{"compound": "α-cristobalite SiO₂(101) surface with 4.9 single silanol groups/nm²", "system": "reaction O-AlMe(OiPr)* + N2O → O-Al(OMe)(OiPr)* + N2 (oxidant's insertion; following O-H* + AlMe2(OiPr) → O-AlMe(OiPr)* + CH4; the grafted Al is bonded to one O and one OH of the surface), periodic cell with a 1.63 nm² cross section", "method": "r²SCAN+rVV10", "Hirshfeld charge on the reacting C atom in the transition state [e]": -0.18, "Hirshfeld charge on the reacting N atom in the transition state [e]": 0.14, "Hirshfeld charge on the reacting O atom in the transition state [e]": -0.15, "highest occupied level of the slab relative to the vacuum level after the reaction and removal of any gaseous product [eV]": -6.47, "E_LUMO of the reacted slab vs. vacuum (any gas-phase product removed) [eV]": -1.53}